amorphous SiO2 with 4.1 OH/nm², MoO2Cl2 adsorbed on a full inhibitor layer of butanoic acid (bound by nPrCOOH + OH* → C4H7O2* + H2O; 3.4 per nm²), less one molecule per cell,, 1.45 nm² cell, gas at 10 Pa by transition-state theory on ωB97M-V//r2SCAN+rVV10 (remark: not checked against measurements; one patch of a glass that a learned potential made; the slab has a lower form; with estimated vibrations) => lg θ_eq for molecular adsorption at 400 °C, with no reactions considered -8.0